Calculated properties

We ran HSE06 on C4H6FKN2O6S [P-1, #2] and found that its calculated min. direct gap is 5.72 eV and its calculated band gap with SOC is 5.70 eV.

When ScSbO4 [C2/c] is calculated with r2SCAN shifted to the HSE06 gap, the refractive index nb at 589 nm is 2.04, the index of refraction at 589 nm for light polarized 53° from the c-axis is 2.05 and the n(589 nm) at 12° from the a axis is 2.11.

We ran r²SCAN on Ca3Sc2HfAs6 [C2/m, #12] and found that its σ_abs/V for a small spherical nanoparticle in water at λ = 400–700 nm is 20 μm²/μm³ and its σ_abs/V for a small spherical nanoparticle in water at λ = 700–1350 nm is 9.4 μm²/μm³.

When LaNi3Cu9 [C2/m] is calculated with r²SCAN, the CIE L* is 81, the redness (a*) is -1, the CIE b* is 3 and the C* (CIELAB color) is 3.